Simulation summary

| crystal | symmetry | theory | atomic volume [Å3/atom] |
|---|---|---|---|
| monoclinic TiTaAl2 | P2/m | EAM (force field) | 17.5 |